First-principles data

When an O atom (in C8H11O2Si; bonded to C and Si; one of 2 alike) of the adsorbed product of the step N-H* + SiPh(OMe)3 → N-SiPh(OMe)2* + MeOH on β-Si3N4(0001) with 6.0 NH2 and 6.0 NH per nm² (coverage 0.67 per nm²) is calculated with HSE06 ΔSCF on r2SCAN+rVV10 geometries (remark: not checked against measurements; the product may have lower forms), the core-level O 1s binding-energy shift (relative to O bonded to C and Si in gaseous SiPh(OMe)3) is -1.37 eV.

We ran r2SCAN+rVV10 on a surface O atom (bonded to Si, and to Hf of the adsorbate; 0.3 Å below the adsorbate-free surface's top heavy atom) beside reacted Hf(OiPr)4 (turned into C12H29HfO4 (with H from the slab, on O)) on α-cristobalite SiO2(101) with 4.9 single silanols per nm² (coverage 0.61 per nm²) (remark: other products may be lower) and found that its O–Si bond length is 1.58 angstrom and its surface–adsorbate O–Hf bond length is 2.06 angstrom.

We ran r²SCAN on interstitial S at the 90° Shockley partial in Si (Fd-3m) (Burgers vector 1/6⟨112⟩, line along ⟨110⟩, glide plane (111), core structure: glide set, with the double-period reconstruction, one defect per 15.4 Å of line) and found that its nearest-neighbor distance of S in bulk, q = 0 is 2.1 angstrom, its Löwdin charge of S in the bulk, charge state 0 is -0.22 e and its relaxation volume in the bulk, charge state 0 is 18.8 Å³.

When an O vacancy near the interface of SiO2 on Si3N4 (layer: amorphous SiO2, distance from interface 2: 0.2 Å, bonded atoms: 2 Si) is calculated with r²SCAN (remark: one site in one model; shallow levels aren't counted), the stable defect charge from VBM to CBM of amorphous Si3N4 is 0.00 e.

We ran scalar-relativistic r2SCAN on an isolated pair of neutral Ag and Re atoms (lowest electronic state found, the interaction energy over the bare nuclei's repulsion) (remark: not checked against measurements) and found that its ratio of the interatomic potential to the unscreened nuclear Coulomb repulsion at 0.9 Å is 0.00737 and its ratio of the interatomic potential to the unscreened nuclear Coulomb repulsion at 1 Å is 0.00501.

When one Pb atom on free-standing graphene with a six-atom hole (one ring) is calculated with r2SCAN+rVV10 (remark: this method missed its lab check), the adsorption energy at the most stable site, relative to the isolated atom (positive = bound) is 5.38 eV, the saddle-point energy for permeation relative to the free atom is -5.37 eV, the energy at the most stable site relative to bulk Pb is -2.28 eV, the formation energy of the pass-through transition state, referenced to bulk Pb is -2.27 eV, the most favorable site energy, adatom on the perfect sheet as reference is -4.91 eV and the energy relative to an adatom on the pristine sheet at the transition state for passing through is -4.90 eV.

When a substitutional nitrogen impurity (N_O) in amorphous Ga2O3 (site: O, original bonds: O–Ga 1.85 Å, O–Ga 1.85 Å, O–Ga 1.96 Å) is calculated with HSE06 (remark: a learned potential made the glass; not checked against measurements, and a related check on crystals missed; a single hole may be bound too weakly; one site in one model), the (+/0) thermodynamic transition level below the conduction band edge is 1.52 eV, the (0/−) thermodynamic transition level below the conduction band edge is 1.22 eV, the (+/0) thermodynamic transition level above the valence band edge is 2.15 eV and the (0/−) thermodynamic transition level above the valence band edge is 2.45 eV.

When gaseous ZnH(OMe)⁺ (doublet, cation of: hydrido(methoxo)zinc) is calculated with ωB97X-D3(BJ), the zero point energy (ZPE) is 1.211 eV, the lowest harmonic vibrational wavenumber is 97 cm^-1 and the highest vibrational frequency in the harmonic approximation is 3172 cm^-1.

We ran r²SCAN on a Ga atom (bonded to 4 O; 2.78 Å from the defect) at interstitial H (charge -1; as H on metal; nearest metals Ga at 1.6 Å, Ga at 2.2 Å, In at 2.2 Å, Ga at 2.8 Å and Zn at 3.0 Å) in amorphous InGaZnO4 (cooled at 270 K/ps) (remark: such values missed their lab check; a learned potential made the glass; usually not the lowest form at this charge; the sign means little, as η is near 1) and found that its C_Q(⁷¹Ga) is -14.0 MHz and its η (EFG) is 0.96.

We ran r2SCAN+rVV10 on individual Mg atom on a substrate-free, vacancy-free h-BN single layer (remark: not checked against measurements) and found that its through-plane migration barrier across the sheet from the landing site is 6.58 eV.

When Si-doped antipolar orthorhombic Pbca Hf0.5Zr0.5O2 with 6.25% of the cation sites occupied by Si (in-plane cell vectors of the polar phase's (111) plane scaled by -2% biaxial strain, own orientation of lowest energy, one special quasi-random Hf15Zr15Si2O64 cell) is calculated with PBEsol (remark: not checked against measurements), the film energy relative to the polar orthorhombic phase (Pca2_1) film is 4.7 meV per formula unit.

We ran rev-vdW-DF2 on an ordered monolayer of the phosphonic acid C18H39O3P (R-PO(OH)2 → RPO3H* + ½ H2, R = octadecyl) on unmodified silver (111) (3.47 molecules per square nanometre, with 1 in the computational cell) (remark: this kind of calculation missed its lab check; such tilts were far too large) and found that its inclination of the molecular tails to the surface normal is 52 °.

We ran B3LYP-D4/C-PCM on H3PO4-mediated Si–N bond cleavage in the Si(NH2)(OH)2-N(SiH3)2 cluster model of SiN_x in water (microsolvated by 3 extra waters, 1 mol/L etchant, associative route) (remark: this method missed its lab check; probably overstates the barrier, as another protonated group would leave first; ωB97M-V's Si-N barriers are far below those from measured etch rates) and found that its increase in Gibbs energy at 25 °C across the pair of points setting the barrier in ωB97M-V is 39.4 kJ mol⁻¹.

When an N atom (in C6H18HfN3; bonded to 2 C and Hf; one of 2 alike) of the adsorbed product of the step Hf(NMe2)4 → Hf(NMe2)3* + NMe2* on bare GaAs(110) (coverage 0.74 per nm²) is calculated with r2SCAN on r2SCAN+rVV10 geometries (remark: the product may have lower forms), the Q_Bader of N (ground state) is -1.27 e, the N Bader charge (core-hole state, incl. hole charge) is -1.20 e and the core-hole-induced increase in the adsorbate's Bader electron count (overestimates CT) is 0.26.

When the (-1 1 11)/(-7 7 5) asymmetric tilt grain boundary with a 55.9° misorientation about [110] in fcc Cu is calculated with r2SCAN + Landauer transport (remark: this method missed its lab check; a lower structure may exist; a form of nearly equal energy has another resistance), the RA product is 0.135 fΩ m², the electron reflection coefficient R (mean) is 13.2 % and the area-normalised Landauer conductance, G/A is 0.9712 ×10¹⁵ S/m².

We ran ωB97X-D3(BJ) on gaseous Ni(CO)3(NCMe)⁺ (doublet, cation of: (acetonitrile)tricarbonylnickel) and found that its Hirshfeld charge of the nickel atom is 0.15 e, its sum of the C and O Hirshfeld charges in each carbonyl ligand is 0.18 e, its Hirshfeld charge on the acetonitrile ligand is 0.29 e, its Hirshfeld spin population ρ_spin(Ni) is 0.92, its Hirshfeld spin population on each CO ligand is 0.01 and its Hirshfeld spin population on the acetonitrile ligand is 0.03.